Computed values

When tetragonal MnRuPt$_{3}$Ni$_{3}$ [P4mm, no. 99] ((001) biaxial strain, ε = +1%) is calculated with SevenNet-0 (machine-learned potential) (remark: doubtful: it relaxed to a cell whose proportions differ from the given one's by over 8%), the volume per atom is 13.2 A^3/atom.
When tetragonal NbZrGe$_{2}$O$_{8}$ [P$\bar{4}$m2, no. 115] is calculated with PBEsol, the volume per atom is 10.5 A^3/atom.
We ran r²SCAN on tetragonal Hf$_{3}$NbO$_{8}$ [P$\bar{4}$m2, no. 115] ((110) biaxial strain, ε = -1.6%) and found that its volume per atom is 10.6 A^3/atom.
We ran PBE on NiC [Fm-3m] and found that its volume per atom is 8.4 A^3/atom.